Formula & Symmetry & Functional & Remark & p-type limit of E_F − E_V [eV] \\
\hline
Ba2InNbO6 & Fm-3m & r2SCAN with HSE06 band edges & - & 1.37 \\
InNbO4 & C2/m & r2SCAN with HSE06 band edges & only lower bounds & 2.31 \\